Simulation summary

Compound & Case & Functional & Remark & Segregation energy relative to a substitutional site in bulk Al₃Sc (negative = favorable segregation) [eV] \\
\hline
Ag substituting for Al at the Σ5 (310)[001] symmetric tilt grain boundary in L1_2-Al₃Sc & Al substitutional site, 0.9 Å off the boundary plane, 1 solute/1.06 nm² & r²SCAN & not checked against measurements & -0.55 \\
Al₃Sc(111)/O-terminated α-quartz SiO₂(0001) coincidence interface with W substituted on Al sites & substitutional at the most loosely packed Al site, 0.87 nm² per solute, 3:4 supercell matching, rotation 30°, in-plane strain in SiO₂ of 1.7% and 1.7% & r²SCAN & not checked against measurements; an idealized interface, with no sites tried inside the SiO2; the partner has distorted; a lower structure may exist & 0.43 \\